formula	space group	functional	result
Be₂SiC₂	Pmm2	r2SCAN	calculated Eg 0.9 eV
Mg₃TeSe₂	Cmcm	the study of doping limits (r2SCAN+rVV10, against HSE06's band edges)	p-type Fermi-level pinning energy above the valence-band maximum -0.16 eV; n-type Fermi-level pinning position below the conduction band edge 0.01 eV; larger of the n-type and p-type doping limits 0.01 eV